Computed values

formula; system; theory; remark; result
oxygen vacancy (V_O) close to the interface between amorphous HfO2 and amorphous InGaZnO4; 0.0 Å from interface 1 on the amorphous HfO2 side; HISS; "one site in one model; shallow levels aren't counted; includes a wider rearrangement of the stack; a lower structure may be missing"; stable defect charge from VBM to CBM of amorphous InGaZnO4 2 e
SnBr3 + I channel of gas-phase SnBr3I dissociation; -; PBE0-D3(BJ)//ωB97X-D3(BJ); not checked against measurements; D_0 2.33 eV